r²SCAN+rVV10 predicts that ordered Cd0.5Zn0.5Se (001) in P-4m2 has a surface formation energy of 0.61 J m-2.
r2SCAN meta-GGA predicts that the (211) surface of HfWTc2 in Fm-3m has a surface formation energy of 3.20 J m-2.